With WC, we obtain for tetragonal CCOC (Ca2CuO2Cl2) (I4/mmm, tetragonal) a D(E) averaged from about 0.2 eV below to about 0.2 eV above EF of 0.126 states/eV per atom.

Calculations on orthorhombic Al2SnGeP4 (Fmm2, orthorhombic) with WC yield a D(E) averaged from about 0.2 eV below to about 0.2 eV above EF of 0.176 states/eV per atom.

Calculations on orthorhombic Au5CaSi2 (Immm, orthorhombic) with DFT-LDA yield a D(E) averaged from about 0.2 eV below to about 0.2 eV above EF of 0.318 states/eV per atom.

With WC, we obtain for trigonal Fe5Si (P-3m1, trigonal) (+1% biaxial strain in the (0001) plane) a D(E) averaged from about 0.2 eV below to about 0.2 eV above EF of 0.739 states/eV per atom, a spin polarization P close to the Fermi level of -23.61 %, a maximum atom-resolved spin moment of 2.378 Bohr magnetons, a strain energy of 2.930 meV per atom and a mean in-plane stress σ∥ (positive = tensile) of 4.570 GPa.

With WC, we obtain for cubic CuCo (Pm-3m, cubic) a D(E) averaged from about 0.2 eV below to about 0.2 eV above EF of 0.870 states/eV per atom, a mean Fermi velocity ⟨vF⟩ of 3.285 10⁵ m/s, a spin polarization P close to the Fermi level of -66.98 % and a maximum atom-resolved spin moment of 1.446 Bohr magnetons.

With optB86b-vdW, we obtain for Sc2Ti6N (Fm-3m) (-3% uniaxial strain along [001]) a D(E) averaged from about 0.2 eV below to about 0.2 eV above EF of 1.280 states/eV per atom.

With optB88-vdW, we obtain for marcasite-type nickel diselenide (Pnnm, orthorhombic) a D(E) averaged from about 0.2 eV below to about 0.2 eV above EF of 0.609 states/eV per atom.

Calculations on orthorhombic In2AuNi2Sn (Cmmm, orthorhombic) with OFR2 yield a D(E) averaged from about 0.2 eV below to about 0.2 eV above EF of 0.517 states/eV per atom.

With DFT-LDA, we obtain for tetragonal Mn4WTi5 (P4/mmm, tetragonal) (at 12 GPa) a D(E) averaged from about 0.2 eV below to about 0.2 eV above EF of 1.060 states/eV per atom.

Calculations on monoclinic Al2Ag3Co2 (C2/m, monoclinic) with r²SCAN yield a D(E) averaged from about 0.2 eV below to about 0.2 eV above EF of 0.538 states/eV per atom.

Calculations on rhombohedral DyNaO2 (R-3m, rhombohedral) with r²SCAN (remark: doubtful: the average over energy may be far from the value at the Fermi level itself, and can even change the other way) yield a D(E) averaged from about 0.2 eV below to about 0.2 eV above EF of 1.022 states/eV per atom.

Calculations on trigonal Sn2In3Ni4Sb (P3m1, trigonal) with r²SCAN yield a D(E) averaged from about 0.2 eV below to about 0.2 eV above EF of 0.372 states/eV per atom.

With GGA-PBEsol, we obtain for tetragonal lanthanum monobismuthide (LaBi) (P4/mmm, tetragonal) (at 1.5 GPa) a D(E) averaged from about 0.2 eV below to about 0.2 eV above EF of 0.481 states/eV per atom.

Calculations on Ti2BiSb3 (Fmm2) with GAM yield a D(E) averaged from about 0.2 eV below to about 0.2 eV above EF of 0.476 states/eV per atom.

Calculations on trigonal Al2CuNi3 (P3m1, trigonal) with DFT-LDA yield a D(E) averaged from about 0.2 eV below to about 0.2 eV above EF of 0.669 states/eV per atom, a VRH shear modulus G of 64.52 GPa, an E_VRH of 172.7 GPa, an elastic tensor component C11 of 265.2 GPa, an elastic tensor component C12 of 128.4 GPa and an elastic tensor component C13 of 116.6 GPa.

Calculations on monoclinic TaNb2SiGe5 (C2, monoclinic) with GGA-PBEsol yield a D(E) averaged from about 0.2 eV below to about 0.2 eV above EF of 0.387 states/eV per atom.

Calculations on cubic SnInW6 (Pm-3, cubic) with v2-sregTM yield a D(E) averaged from about 0.2 eV below to about 0.2 eV above EF of 0.533 states/eV per atom.

With mBEEF, we obtain for trigonal VNb2S2Se4 (P3m1, trigonal) a D(E) averaged from about 0.2 eV below to about 0.2 eV above EF of 0.649 states/eV per atom, a spin polarization P close to the Fermi level of 11.87 % and a maximum atom-resolved spin moment of 1.354 Bohr magnetons.

Calculations on trigonal Ta2HfS2Se4 (P3m1, trigonal) (+4.5% biaxial strain in the (0001) plane) with r2SCAN+rVV10 yield a D(E) averaged from about 0.2 eV below to about 0.2 eV above EF of 0.661 states/eV per atom.

With r²SCAN, we obtain for hexagonal NbTa2N3 (P-6, hexagonal) (+1.5% biaxial strain in the (0001) plane, other dimensions held) a D(E) averaged from about 0.2 eV below to about 0.2 eV above EF of 0.100 states/eV per atom, a strain energy of 11.19 meV per atom and a mean in-plane stress σ∥ (positive = tensile) of 10.45 GPa.

With GGA-PBEsol, we obtain for tetragonal CrCaO2 (P4/mmm, tetragonal) (remark: not the ground state) a D(E) averaged from about 0.2 eV below to about 0.2 eV above EF of 0.763 states/eV per atom, a mean Fermi velocity ⟨vF⟩ of 2.289 10⁵ m/s, a spin polarization P close to the Fermi level of 54.78 % and a maximum atom-resolved spin moment of 2.454 Bohr magnetons.

With DFT-LDA, we obtain for D019 SnV3 a D(E) averaged from about 0.2 eV below to about 0.2 eV above EF of 1.330 states/eV per atom.

With GGA-PBEsol, we obtain for MnRuCo3Ni3 (Amm2) a D(E) averaged from about 0.2 eV below to about 0.2 eV above EF of 1.314 states/eV per atom, a spin polarization P close to the Fermi level of 19.40 % and a maximum atom-resolved spin moment of 2.858 Bohr magnetons.

Calculations on CdGa3 (Cmmm) (-2% uniaxial strain along [010]) with BEEF-vdW yield a D(E) averaged from about 0.2 eV below to about 0.2 eV above EF of 0.408 states/eV per atom and a uniaxial stress (+ tensile, − compressive) of -0.521 GPa.